Calculated properties

| Compound | Space group | System | Functional | Remark | ²⁷Al isotropic hyperfine coupling constant [MHz] | ²⁷Al anisotropic hyperfine constant b (A∥ = a + 2b) [MHz] |
|---|---|---|---|---|---|---|
| alpha-Al2O3 | R-3c | Sb on Al's site, charge -1, spin 1/2, about C3 symmetry, nucleus: Al with 6 O at 1.88 to 2.00 Å, 3.17 Å from the atom with the most spin | PBEsol on HSE06 geometries | the isotropic part lacks core polarization | 4.57 | 2.05 |
| wurtzite AlN | P6<sub>3</sub>mc | B<sub>Al</sub> center, charge +1, spin 1/2, about Cs symmetry, nucleus: Al with 4 N at 1.88 to 1.90 Å, 4.62 Å from the atom with the most spin, mean of 2 alike | HSE06 | the isotropic part lacks core polarization | 3.49 | 1.10 |